{"compound": "GaN/Ga0.75In0.25N heterojunction, coherently strained to (101̄0)-oriented Ga0.75In0.25N", "method": "HSE06 + SOC", "conduction band offset of Ga0.75In0.25N with respect to GaN [eV]": -0.439, "calculated band gap of GaN [eV]": 2.73, "calculated band gap of Ga0.75In0.25N [eV]": 2.27}